First-principles data

| Formula | Space group | System | Method | Remark | Result |
|---|---|---|---|---|---|
| baddeleyite-type hafnium oxide | - | substitutional magnesium impurity at the hafnium site paired with an oxygen vacancy (Mg_Hf–V_O), minimum-energy configuration at every charge state | DD-r2SCAN | not checked against measurements | lowest principal value of the elastic dipole (positive if it expands the crystal) (charge -2, Fermi level at the valence band top) -4.6 eV; middle principal value of the elastic dipole (positive if it expands the crystal) (charge -2, Fermi level at the valence band top) -2.1 eV; highest principal value of the elastic dipole (positive if it expands the crystal) (charge -2, Fermi level at the valence band top) 7.0 eV |
| rutile tin dioxide | P42/mnm | substitutional magnesium impurity at the tin site (Mg_Sn), minimum-energy configuration at every charge state | DD-r2SCAN | the supercell may bias an open shell's anisotropy; not checked against measurements | lowest principal value of the elastic dipole (positive if it expands the crystal) (charge 0) -3.6 eV; middle principal value of the elastic dipole (positive if it expands the crystal) (charge 0) 0.6 eV; highest principal value of the elastic dipole (positive if it expands the crystal) (charge 0) 11.4 eV |
| rock-salt TiN | Fm-3m | Ta on Ti's site next to a vacancy of Ti, in the lowest form on its migration path | RPBE | not checked against measurements | lowest principal value of the elastic dipole (positive if it expands the crystal) -1.3 eV; middle principal value of the elastic dipole (positive if it expands the crystal) -1.1 eV; highest principal value of the elastic dipole (positive if it expands the crystal) -0.6 eV |
| C-type yttrium oxide | - | substitutional hafnium impurity at the yttrium site (Hf_Y), minimum-energy configuration at every charge state | DD-r2SCAN | the supercell may bias an open shell's anisotropy; not checked against measurements | lowest principal value of the elastic dipole (positive if it expands the crystal) (charge 0) -7.3 eV; middle principal value of the elastic dipole (positive if it expands the crystal) (charge 0) -4.9 eV; highest principal value of the elastic dipole (positive if it expands the crystal) (charge 0) -2.8 eV |
| gallium nitride | - | substitutional phosphorus impurity at the nitrogen site paired with the fluorine interstitial (P_N–F_i), minimum-energy configuration at every charge state | r2SCAN meta-GGA | not checked against measurements | lowest principal value of the elastic dipole (positive if it expands the crystal) (charge +1, Fermi level at the valence band top) 22.1 eV; middle principal value of the elastic dipole (positive if it expands the crystal) (charge +1, Fermi level at the valence band top) 28.7 eV; highest principal value of the elastic dipole (positive if it expands the crystal) (charge +1, Fermi level at the valence band top) 30.6 eV |
| zinc oxide | - | manganese interstitial (Mn_i), ground-state configuration along the migration path | r2SCAN meta-GGA | a rival form or path lies close; the supercell may bias an open shell's anisotropy; not checked against measurements | lowest principal value of the elastic dipole (positive if it expands the crystal) (charge +2, Fermi level at the valence band top) 15.2 eV; middle principal value of the elastic dipole (positive if it expands the crystal) (charge +2, Fermi level at the valence band top) 17.4 eV; highest principal value of the elastic dipole (positive if it expands the crystal) (charge +2, Fermi level at the valence band top) 19.0 eV |
| InGaZnO4 | P2/m | Al on Zn's site next to interstitial F, with its cations ordered, in its lowest form at each charge | r2SCAN meta-GGA | not checked against measurements | lowest principal value of the elastic dipole (positive if it expands the crystal) (charge 0) -0.8 eV; middle principal value of the elastic dipole (positive if it expands the crystal) (charge 0) 9.8 eV; highest principal value of the elastic dipole (positive if it expands the crystal) (charge 0) 10.9 eV |
| beta-gallium oxide | - | substitutional fluorine impurity at the oxygen site paired with a gallium vacancy (F_O–V_Ga), minimum-energy configuration at every charge state | r2SCAN meta-GGA | the supercell may bias an open shell's anisotropy; not checked against measurements | lowest principal value of the elastic dipole (positive if it expands the crystal) (charge -1, Fermi level at the valence band top) -12.5 eV; middle principal value of the elastic dipole (positive if it expands the crystal) (charge -1, Fermi level at the valence band top) -4.0 eV; highest principal value of the elastic dipole (positive if it expands the crystal) (charge -1, Fermi level at the valence band top) 3.4 eV |
| alpha-alumina | R-3c | substitutional beryllium impurity at the aluminum site (Be_Al), minimum-energy configuration at every charge state | r2SCAN meta-GGA | the supercell may bias an open shell's anisotropy; not checked against measurements | lowest principal value of the elastic dipole (positive if it expands the crystal) (charge 0) -3.5 eV; middle principal value of the elastic dipole (positive if it expands the crystal) (charge 0) -1.3 eV; highest principal value of the elastic dipole (positive if it expands the crystal) (charge 0) 4.9 eV |
| cubic diamond (carbon) | - | chlorine interstitial (Cl_i), ground-state configuration along the migration path | HSE06 hybrid DFT | the same calculation in r2SCAN missed its lab check | lowest principal value of the elastic dipole (positive if it expands the crystal) (charge -1, Fermi level at the valence band top) 17.8 eV; middle principal value of the elastic dipole (positive if it expands the crystal) (charge -1, Fermi level at the valence band top) 70.8 eV; highest principal value of the elastic dipole (positive if it expands the crystal) (charge -1, Fermi level at the valence band top) 70.9 eV |
| MnP-type nickel monosilicide | Pnma | substitutional magnesium impurity at the nickel site (Mg_Ni) | r2SCAN meta-GGA | not checked against measurements | lowest principal value of the elastic dipole (positive if it expands the crystal) 10.3 eV; middle principal value of the elastic dipole (positive if it expands the crystal) 12.3 eV; highest principal value of the elastic dipole (positive if it expands the crystal) 12.4 eV |
| beta-silicon nitride | P63/m | substitutional oxygen impurity at the nitrogen site paired with a nitrogen vacancy (O_N–V_N), minimum-energy configuration at every charge state | DD-r2SCAN | the supercell may bias an open shell's anisotropy; not checked against measurements | lowest principal value of the elastic dipole (positive if it expands the crystal) (charge -1, Fermi level at the valence band top) -11.2 eV; middle principal value of the elastic dipole (positive if it expands the crystal) (charge -1, Fermi level at the valence band top) 1.6 eV; highest principal value of the elastic dipole (positive if it expands the crystal) (charge -1, Fermi level at the valence band top) 12.3 eV |